When LiSb₃O₈ (Immm) is calculated with the study of doping limits (r2SCAN, against HSE06's band edges), the p-type doping limit above the valence-band top is 1.58 eV and the n-type doping limit below the conduction-band bottom is -1.84 eV.
When Lu₃CuSiS₇ (P6₃) is calculated with the study of doping limits (r2SCAN, against HSE06's band edges), the p-type doping limit above the valence-band top is 0.69 eV, the n-type doping limit below the conduction-band bottom is 1.17 eV and the lower doping limit is 0.69 eV.